Computed values

## skutterudite cobalt triantimonide, temperature: 300
Boltzmann equation in r2SCAN results
average phonon broadening relative to mode frequency at 300 K from the BTE with the r2SCAN functional: 0.40 %
proportion of κL due to wave-like phonon tunnelling at 300 K (Boltzmann equation, r2SCAN): 2.00 %